{"compound": "Cu₂ZnGeTe₃S", "space_group": "Cm", "system": "uniaxially strained by +1.2% along [010]", "method": "r²SCAN", "strain energy [meV/atom]": 0.879, "tension-positive uniaxial stress [GPa]": 0.936}
{"compound": "In₃Al₂As₃Sb₂", "space_group": "R3m", "system": "(101̄0) plane strained biaxially by -1.5%", "method": "r²SCAN", "strain energy [meV/atom]": 4.480, "average of the two in-plane principal stresses (tension taken as positive) [GPa]": -1.696}
{"compound": "calcium dioxide (CaO₂)", "space_group": "Pna2₁", "system": "(001) plane strained biaxially by -2%", "method": "r²SCAN+D3(BJ)-ATM", "strain energy [meV/atom]": 5.131, "average of the two in-plane principal stresses (tension taken as positive) [GPa]": -3.367}
{"compound": "In₃Al₂P₃Sb₂", "space_group": "R3m", "system": "sheared by +1.5% between the [112̄0] and [0001] axes", "method": "GGA-PBEsol", "strain energy [meV/atom]": 0.467, "shear component of the stress tensor [GPa]": 0.374}
{"compound": "2H-gallium monophosphide", "system": "(101̄0) plane strained biaxially by +0.75%", "method": "r²SCAN", "strain energy [meV/atom]": 1.383, "average of the two in-plane principal stresses (tension taken as positive) [GPa]": 1.444}
{"compound": "In₅AlP₄As₂", "space_group": "P3m1", "system": "(0001) plane strained biaxially by +1.6%", "method": "PET-MAD-S 1.6 (machine-learned potential)", "strain energy [meV/atom]": 5.546, "average of the two in-plane principal stresses (tension taken as positive) [GPa]": 2.116}
{"compound": "B4N2PAs", "space_group": "R3m", "system": "+1.6% uniaxial strain along [11-20]", "method": "GFN1-xTB (tight binding)", "strain energy [meV/atom]": 2.499, "tension-positive uniaxial stress [GPa]": 5.225}
{"compound": "stannite Cu₂HgSnS₄", "system": "uniaxially strained by +2% along [110]", "method": "vdW-DF", "strain energy [meV/atom]": 1.690, "tension-positive uniaxial stress [GPa]": 1.127}
{"compound": "In₇As₂Sb₅", "space_group": "R3m", "system": "+1.5% uniaxial deformation along [112̄0], cell otherwise fixed", "method": "GGA-PBEsol", "strain energy [meV/atom]": 1.689, "tension-positive uniaxial stress [GPa]": 1.082}
{"compound": "B₃N₂P", "space_group": "I4̄m2", "system": "+1.5% equibiaxial strain in (110), other strain components zero", "method": "PET-MAD-S 1.6 (machine-learned potential)", "strain energy [meV/atom]": 7.491, "average of the two in-plane principal stresses (tension taken as positive) [GPa]": 10.08}
{"compound": "CN", "space_group": "Pnnm", "system": "-4.5% biaxial strain in the (010) plane", "method": "optB88-vdW", "strain energy [meV/atom]": 82.54, "average of the two in-plane principal stresses (tension taken as positive) [GPa]": -48.11}
{"compound": "1T-hafnium(IV) selenide", "space_group": "P3̄m1", "system": "+1.6% uniaxial deformation along [11̄00], cell otherwise fixed", "method": "DFT-LDA", "strain energy [meV/atom]": 1.858, "tension-positive uniaxial stress [GPa]": 1.985}
{"compound": "cubic perovskite rubidium magnesium trichloride", "system": "+1% equibiaxial strain in (110), other strain components zero", "method": "r²SCAN", "strain energy [meV/atom]": 1.330, "average of the two in-plane principal stresses (tension taken as positive) [GPa]": 0.825}
{"compound": "CaMg₅P₄", "space_group": "P3̄m1", "system": "(0001) plane strained biaxially by +2.4%", "method": "vdW-DF3-opt2", "strain energy [meV/atom]": 10.10, "average of the two in-plane principal stresses (tension taken as positive) [GPa]": 3.187}
{"compound": "In2AlN3", "space_group": "I-4m2", "system": "+0.75% biaxial strain in the (001) plane", "method": "r²SCAN-L", "strain energy [meV/atom]": 0.929, "average of the two in-plane principal stresses (tension taken as positive) [GPa]": 1.342}
{"compound": "KCd₂InSe₄", "space_group": "I4̄2m", "system": "(001) plane strained biaxially by +1%", "method": "MACE-MPA-0 (machine-learned potential)", "remark": "doubtful: it relaxed to a cell whose proportions differ from the given one's by over 8%", "strain energy [meV/atom]": 0.221, "average of the two in-plane principal stresses (tension taken as positive) [GPa]": 0.107}